[transition-state theory on rev-vdW-DF2//r2SCAN+rVV10] bare C54-TiSi2(001), reaction C2H3O2* + H2O → AcOH + OH* at a full inhibitor layer of acetic acid (bound by AcOH → C2H3O2* + H*; 3.2 per nm²), 1.57 nm² cell, gas at 10 Pa (remark: r2SCAN+rVV10 missed its lab check on layers' densities and losses; the slab has a lower form): log10 of the reverse rate constant in s⁻¹ (250 °C) = 11.5, Arrhenius activation energy of desorption of the gaseous product (250 °C) = 1.23 eV, log10 of the rate constant of desorption of the gaseous product in s⁻¹ (250 °C) = 5.5, log10 of the reaction probability per collision (250 °C) = -9.0
[ωB97M-V//r2SCAN+rVV10] Si(100)-(2×1):OH,H (one pair per dimer, OH confined to one side of the dimer row), reaction O-H* + Hf(MeCp)2Me(OMe) → O-Hf(MeCp)2(OMe)* + CH4 (Hf(MeCp)2Me(OMe) = methoxo(methyl)bis(methylcyclopentadienyl)hafnium), A = 1.18 nm² per cell (remark: r2SCAN+rVV10 missed its lab check on barriers): activation barrier (from the adsorbed state) = 0.62 eV, transition-state energy (relative to the separated reactants) = -0.51 eV
[r2SCAN+rVV10] clean copper (111) surface, reaction [C4H9S]* + Ta(NtBu)(NMe2)3 → NMe2* + [C4H9S]Ta(NtBu)(NMe2)2* (Ta(NtBu)(NMe2)3 = (tert-butylimido)tris(dimethylamido)tantalum) at a full inhibitor layer of butanethiol (bound by BuSH → C4H9S* + ½ H2; 6.1 per nm²), less one molecule per cell,, A = 1.48 nm² per cell (remark: a surface atom is drawn up, over an unknown barrier; an inhibitor lifts off the surface, over an unknown barrier; an unconfirmed saddle; includes a rearrangement of the surface): reacting Ta-S distance at the transition state = 2.66 Å, reacting Ta-N distance at the transition state = 3.03 Å, reacting N-Cu distance at the transition state = 1.81 Å, reacting S-Cu distance at the transition state = 2.11 Å
[transition-state theory on ωB97M-V//r2SCAN+rVV10] SiO2(101) (α-cristobalite, 4.9 Si-H/nm²), reaction Si-H* + Hf(MeCp)2Me(OMe) → Si-Hf(MeCp)2(OMe)* + CH4 (Hf(MeCp)2Me(OMe) = methoxo(methyl)bis(methylcyclopentadienyl)hafnium), 1.63 nm² supercell, gas pressure 10 Pa (remark: r2SCAN+rVV10 missed its lab check on sticking probabilities; with estimated vibrations): log10 of the rate constant of the reaction from the adsorbed state in s⁻¹ (250 °C) = -8.8
[RPBE//r2SCAN+rVV10] bare cubic TaN(100), distorted, H2 adsorbed on a full inhibitor layer of pyridine (bound by pyridine → C5H4N* + ½ H2; 5.2 per nm²), 1.54 nm² cell (remark: r2SCAN+rVV10 missed its lab check on layers' densities and losses; its electronic state is in doubt; the ideal slab's distortion is peculiar to this cell): molecular adsorption energy (negative if bound) = 0.01 eV
[rev-vdW-DF2//r2SCAN+rVV10] clean platinum (111) surface, reaction C6H15O3Si* → C6H14O3Si + H* at a full inhibitor layer of trimethoxy(propyl)silane (bound by Si(nPr)(OMe)3 → SiC6H15O3* + ½ H2; 1.8 per nm²), A = 1.67 nm² per cell (remark: r2SCAN+rVV10 missed its lab check on layers' densities and losses): activation barrier = 0.78 eV, reaction energy (to the adsorbed products) = 0.38 eV, reaction energy (to the separated products) = 1.70 eV, desorption energy of the gaseous product = 1.32 eV
[optB88-vdW//r2SCAN+rVV10] a-Si3N4 with 4.3 NH2/nm² and 4.3 NH/nm², reaction Ir(MeCp)(chd) → Ir(MeCp)* + chd (Ir(MeCp)(chd) = (1,3-cyclohexadiene)(methylcyclopentadienyl)iridium), A = 1.16 nm² per cell (remark: r2SCAN+rVV10 missed its lab check on barriers; a higher saddle may lie on the way; a lower path may exist; its edge-sharing tetrahedra may be unusually reactive; one patch of a glass that a learned potential made; the saddle covers only part of the step; the slab has a lower form): activation barrier (from the adsorbed state) = 2.93 eV, transition-state energy (relative to the separated reactants) = 1.84 eV
[HSE06-D3(BJ)//r2SCAN+rVV10] GaN(0001) with three OH and one H2O per four surface Ga atoms, reaction O-H* + MoO2Cl2 → O-MoO2Cl* + HCl, A = 1.05 nm² per cell (remark: r2SCAN+rVV10 missed its lab check on barriers; a lower path may exist; other bonds change too; the polar slab has an unscreened field; the slab has a lower form): transition-state energy (relative to the separated reactants) = -0.54 eV
[r2SCAN+rVV10] native cobalt oxide, modelled as wurtzite CoO(0001) with 5.7 bridging OH/nm², reaction C4H9S* → C4H8 + SH* at a full inhibitor layer of butanethiol (bound by BuSH + OH* → C4H9S* + H2O; 5.7 per nm²), A = 1.40 nm² per cell (remark: a structure isn't fully relaxed): Bader charge of the reacting S atom at the transition state = -0.81 e, Bader charge of the reacting H atom at the transition state = 0.14 e
[optB88-vdW//r2SCAN+rVV10] amorphous HfO2 with 6.7 OH/nm², functionalized by O-H* + MoOF4 → O-MoOF3* + HF, reaction MoOF3* + H2 → MoHF3(OH)*, A = 1.19 nm² per cell (remark: not checked against measurements; one patch of a glass that a learned potential made; the precursor's own reaction is doubtful): activation barrier (from the adsorbed state) = 2.00 eV, transition-state energy (relative to the separated reactants) = 1.90 eV, reaction energy (from the separated reactants to the adsorbed products) = 0.76 eV
[transition-state theory on optB88-vdW//r2SCAN+rVV10] clean tungsten (110) surface, tetrakis(dimethylamido)hafnium adsorbed on a full inhibitor layer of butyltrihydroxysilane (bound by Si(nBu)(OH)3 → SiC4H11O3* + ½ H2; 5.4 per nm²), less one molecule per cell,, 1.48 nm² supercell, gas pressure 10 Pa (remark: not checked against measurements; the reference layer relaxed to a lower form; with estimated vibrations): log10 of the equilibrium fractional coverage by the intact molecule, ignoring reactions (250 °C) = -8.1
[transition-state theory on r2SCAN+rVV10 (no better than guessing on published processes)] bare Ru(0001) versus amorphous SiO2 with 4.1 OH per nm², initial uptake of MoOCl4 with no inhibitor, precursor at 10 Pa (remark: this method missed its lab check on sticking probabilities; first steps on ideal surfaces, not a film's selectivity; one patch of a glass that a learned potential made; the slab has a lower form; this approach missed its lab check on selectivity; uptake on Ru(0001) may be too high): log10 of the uptake rate on Ru(0001) over that on SiO2 (250 °C) = 1.2, log10 of the uptake rate on Ru(0001) over that on SiO2 (400 °C) = 1.8, log10 of the uptake rate on Ru(0001) over that on SiO2 (550 °C) = 2.3
[transition-state theory on optB88-vdW//r2SCAN+rVV10] clean ruthenium (0001) surface, reaction Cu(hfac)2 → Cu(hfac)* + hfac* (Cu(hfac)2 = bis(hexafluoroacetylacetonato)copper) at a full inhibitor layer of aniline (bound by aniline → C6H6N* + ½ H2; 1.9 per nm²), less one molecule per cell,, 1.57 nm² supercell, gas pressure 10 Pa (remark: not checked against measurements; from a constrained structure, not a true saddle; with estimated vibrations): log10 of the net rate per site in s⁻¹, ignoring competing reactions (150 °C) = 4.1, log10 of the net rate per site in s⁻¹, ignoring competing reactions (250 °C) = 3.9, log10 of the net rate per site in s⁻¹, ignoring competing reactions (350 °C) = 3.7
[transition-state theory on optB88-vdW//r2SCAN+rVV10] hydroxylated wurtzite ZnO(0001), with 5.6 bridging OH per nm², reaction Mo(CO)6 → MoC6O6* (in which the surface's O-H bond parts), 1.08 nm² cell, gas at 10 Pa (remark: r2SCAN+rVV10 missed its lab check on sticking probabilities; the polar slab has an unscreened field): Arrhenius activation energy of the reaction from the adsorbed state (250 °C) = 0.26 eV, log10 of the rate constant of the reaction from the adsorbed state in s⁻¹ (250 °C) = 9.5, log10 of the reverse rate constant in s⁻¹ (250 °C) = 4.7, log10 of the forward rate per site in s⁻¹, ignoring the reverse reaction (250 °C) = 1.2
[transition-state theory on optB88-vdW//r2SCAN+rVV10] clean TiN(100) surface, Si2Cl6 adsorbed on a full inhibitor layer of aniline (bound by aniline → C6H6N* + ½ H2; 4.5 per nm²), 1.78 nm² supercell, gas pressure 10 Pa (remark: not checked against measurements; its electronic state is in doubt; with estimated vibrations): log10 of the equilibrium fractional coverage by the intact molecule, ignoring reactions (400 °C) = -9.8
[HSE06-D3(BJ)//r2SCAN+rVV10] hydroxylated monoclinic ZrO2(-111), with 4.5 bridging OH per nm², carrying the product of O-H* + MoO2(acac)2 → O-MoO2(acac)* + Hacac, reaction MoO2(acac)* + H2 → MoHO(OH)(acac)*, A = 1.33 nm² per cell (remark: not checked against measurements): activation barrier (from the adsorbed state) = 1.48 eV, transition-state energy (relative to the separated reactants) = 1.29 eV, reaction energy (from the separated reactants to the adsorbed products) = 0.28 eV
[r2SCAN+rVV10] H-terminated Ge(100)-(2×1), one H per surface dimer atom, reaction MoCl5 → MoCl4* + Cl*, A = 1.28 nm² per cell: Mo-Ge distance at the transition state (a bond that the reaction forms) = 2.99 Å, Cl-Ge distance at the transition state (a bond that the reaction forms) = 2.46 Å, Mo-Cl distance at the transition state (a bond that the reaction breaks) = 2.59 Å, lower bound on the transition state's imaginary frequency = 106 cm-1
[transition-state theory on r2SCAN+rVV10] Si0.5Ge0.5(100)-2×1 surface with one hydrogen atom bonded to each end of every dimer, reaction Si-H* + Hf(NMe2)4 → Si-NMe2* + HfH(NMe2)3 (Hf(NMe2)4 = tetrakis(dimethylamido)hafnium), 1.22 nm² supercell, gas pressure 10 Pa (remark: this method missed its lab check on sticking probabilities; an approximate top, which may be no true saddle; one random arrangement of the alloy; with estimated vibrations): log10 of the prefactor of the reaction from the adsorbed state in s⁻¹ (250 °C) = 11.3, log10 of the rate constant of the reaction from the adsorbed state in s⁻¹ (250 °C) = 4.2
[HSE06-D3(BJ)//r2SCAN+rVV10] a-Al2O3 with a surface OH coverage of 7.2 per nm², reaction [C6H5N]H* + InCp → [C6H5N]In* + CpH (InCp = (cyclopentadienyl)indium) at a full inhibitor layer of aniline (bound by aniline + OH* → C6H6N* + H2O; 4.5 per nm²), A = 1.11 nm² per cell (remark: not checked against measurements; from a constrained structure, not a true saddle; one patch of a glass that a learned potential made; the slab has a lower form): transition-state energy (relative to the separated reactants) = 3.47 eV, activation barrier (from the adsorbed state) = 3.82 eV
[transition-state theory on rev-vdW-DF2//r2SCAN+rVV10] clean cobalt (0001) surface, reaction Hf(NMe2)4 → Hf(NMe2)3* + NMe2* (Hf(NMe2)4 = tetrakis(dimethylamido)hafnium) at a full inhibitor layer of aniline (bound by aniline → C6H6N* + ½ H2; 2.0 per nm²), less one molecule per cell,, 1.47 nm² supercell, gas pressure 10 Pa (remark: not checked against measurements; from a constrained structure, not a true saddle; the top may be a constrained point on the way into the layer; with estimated vibrations): log10 of the rate constant of the reaction from the adsorbed state in s⁻¹ (250 °C) = 10.4, log10 of the reverse rate constant in s⁻¹ (250 °C) = 8.3
[rev-vdW-DF2//r2SCAN+rVV10] amorphous-like RuO2 layer on Ru(0001) with 3.8 surface OH per nm² (modelling Ru's native oxide), bis(ethylcyclopentadienyl)ruthenium adsorbed on a full inhibitor layer of acetic acid (bound by AcOH + OH* → C2H3O2* + H2O; 3.8 per nm²), A = 1.57 nm² per cell (remark: not checked against measurements; its electronic state is in doubt; one patch of a glass that a learned potential made): molecular adsorption energy (negative if bound) = -0.93 eV
[r2SCAN+rVV10] amorphous MoO3 with 4.1 OH per nm² (a model of molybdenum's native oxide), dicarbonyl(methylcyclopentadienyl)(nitrosyl)molybdenum adsorbed, 1.46 nm² cell (remark: one patch of a glass that a learned potential made): shortest distance from the molecule's O to the surface's H = 1.74 Å, net Bader charge of the adsorbed molecule = 0.10 e
[transition-state theory on r2SCAN+rVV10] clean molybdenum (110) surface, reaction Mo(CO)6 → Mo(CO)6* (between the inhibitors) at a full inhibitor layer of pyridine (bound by pyridine → C5H4N* + ½ H2; 4.6 per nm²), less one molecule per cell,, 1.54 nm² supercell, gas pressure 10 Pa (remark: not checked against measurements; from a constrained structure, not a true saddle; the top may be a constrained point on the way into the layer; with estimated vibrations): log10 of the prefactor of the reaction from the adsorbed state in s⁻¹ (250 °C) = 9.4, log10 of the rate constant of the reaction from the adsorbed state in s⁻¹ (250 °C) = 11.3
[r2SCAN+rVV10] amorphous WO3 with 4.1 OH per nm² (a model of tungsten's native oxide), carrying the product of Ru(PhEt)(Et-chd) → Ru(PhEt)* + Et-chd, H2 adsorbed, A = 1.46 nm² per cell (remark: not checked against measurements; one patch of a glass that a learned potential made; the precursor's own reaction is doubtful): molecular adsorption energy (negative if bound) = -0.10 eV
[optB88-vdW//r2SCAN+rVV10] 4H-SiC(0001) slab with every top-layer silicon atom terminated by one hydrogen atom, reaction Si-H* + HfCp(NMe2)3 → Si-NMe2* + HfH(C5H5)(NMe2)2 (HfCp(NMe2)3 = (cyclopentadienyl)tris(dimethylamido)hafnium), A = 0.98 nm² per cell (remark: r2SCAN+rVV10 missed its lab check on barriers; on the hexagonally stacked one of this polytype's two terraces): activation barrier (from the adsorbed state) = 2.98 eV, transition-state energy (relative to the separated reactants) = 2.15 eV